| formula | space group | theory | E_form [eV per atom] |
|---|---|---|---|
| U2Si | I4/mcm | r2SCAN | -0.14 |
| Zr2Rh3Si | R-3m | r2SCAN | -0.94 |
| Lu2Bi2Hf3S12 | P1 | r²SCAN+rVV10 | -1.54 |
| Ag6W4S11 | P2_1/m | r2SCAN | -0.54 |
| YNi2Al5 | Immm | PBE | -0.58 |
| AuTeCl | P21/m | r²SCAN+D4 | -0.34 |
| PbRuO(BO3) | Pnma | r2SCAN | -1.64 |
| NaLa3SnS3 | Pm-3m | r²SCAN+rVV10 | -1.82 |